First-principles data

crystal; symmetry; case; functional; remark; result
Pd6AuSn12; R-3; -; HSE06; doubtful; density of states within about 0.4 eV of the Fermi level 0.424 states/eV per atom
Ta2Nb2MoSe10; R3m; -; r2SCAN+D3(BJ)-ATM; -; density of states within about 0.4 eV of the Fermi level 0.554 states/eV per atom
Sc2MoAl3; R-3m; hafnium atom occupying a scandium lattice site (Hf_Sc), 1 of 16 replaced; HSE06; -; density of states within about 0.4 eV of the Fermi level 0.516 states/eV per atom
BaZn2Bi2; P-3m1; indium atom occupying a zinc lattice site (In_Zn), 1 of 12 replaced; BEEF-vdW; -; density of states within about 0.4 eV of the Fermi level 0.176 states/eV per atom
Sc3ZrN4; Cmmm; O substituting for N (next to 4 Sc and 2 Zr), 1 in 16; TM; -; density of states within about 0.4 eV of the Fermi level 0.181 states/eV per atom
Sr4Bi2Sb; I-42d; Sn substituting for Sb, 1 in 4; HSE06; -; density of states within about 0.4 eV of the Fermi level 0.425 states/eV per atom
Co20Al3B6; Fm-3m; Se substituting for B, 1 in 6; r2SCAN+rVV10; -; "density of states within about 0.4 eV of the Fermi level 0.821 states/eV per atom; spin polarisation near the Fermi level -53.60 %; largest spin moment on one atom 1.635 μB"
La2Ir4Sn3Sb; C222; -; PBEsol; -; density of states within about 0.4 eV of the Fermi level 0.513 states/eV per atom
Ta2Rh5Ni; Pbam; -; r2SCAN+rVV10; -; density of states within about 0.4 eV of the Fermi level 0.606 states/eV per atom
PdAl2; Fm-3m; lithium atom occupying an aluminum lattice site (Li_Al), 1 of 32 replaced; MS-PBEl; doubtful; density of states within about 0.4 eV of the Fermi level 0.352 states/eV per atom
B2 CoAl; -; gold atom occupying an aluminum lattice site (Au_Al), 1 of 16 replaced; LDA; -; density of states within about 0.4 eV of the Fermi level 0.509 states/eV per atom
Y6As2PS3; P-1; Br substituting for S (site 2 of 2), 1 in 9; r2SCAN+D3(BJ)-ATM; -; density of states within about 0.4 eV of the Fermi level 0.320 states/eV per atom
Ca2HfIr3; P63/mmc; W substituting for Hf, 16.7% W; PBEsol; -; density of states within about 0.4 eV of the Fermi level 0.650 states/eV per atom
SrY2S3; P-3m1; phosphorus atom occupying a sulfur lattice site (P_S) (next to 6 Y), 1 of 12 replaced; HSE06; -; density of states within about 0.4 eV of the Fermi level 0.232 states/eV per atom
VSnS2Se2; P-3m1; gallium atom occupying a vanadium lattice site (Ga_V), 1 of 4 replaced; LDA; -; "density of states within about 0.4 eV of the Fermi level 0.397 states/eV per atom; net spin moment of the cell 0.000 μB; largest spin moment on one atom 0.000 μB"
ZrRuSb; F-43m; -; AM05; -; density of states within about 0.4 eV of the Fermi level 1.123 states/eV per atom
1T-VSe2; P-3m1; Sc substituting for V, 1 in 9; r2SCAN+D3(BJ); -; "density of states within about 0.4 eV of the Fermi level 0.486 states/eV per atom; spin polarisation near the Fermi level 67.11 %; net spin moment of the cell 8.196 μB; largest spin moment on one atom 1.364 μB"
Pt5Pd2Zn; Pbam; -; LDA; -; density of states within about 0.4 eV of the Fermi level 1.127 states/eV per atom
C11b Cr2Al; I4/mmm; sodium atom occupying a chromium lattice site (Na_Cr), 1 of 18 replaced; HSE06; -; density of states within about 0.4 eV of the Fermi level 0.449 states/eV per atom
Ca2MoAgO6; C2/m; -; rMS-RPBEl; -; density of states within about 0.4 eV of the Fermi level 0.233 states/eV per atom
Ca2Cu3ZnGe4; P-4m2; neutral interstitial calcium (Ca_i), supercell of 30 atoms; PBEsol; -; density of states within about 0.4 eV of the Fermi level 0.305 states/eV per atom
PtAgCu6; P4/mmm; palladium atom occupying a silver lattice site (Pd_Ag), 1 of 4 replaced; PBEsol; -; density of states within about 0.4 eV of the Fermi level 0.312 states/eV per atom
ordered ScP0.5As0.5; P4/mmm; selenium atom occupying an arsenic lattice site (Se_As), 1 of 8 replaced; r2SCAN-L; -; density of states within about 0.4 eV of the Fermi level 0.148 states/eV per atom
Ba2PtInO6; Fm-3m; neutral Ba vacancy, 30-atom cell; HSE06; -; density of states within about 0.4 eV of the Fermi level 0.463 states/eV per atom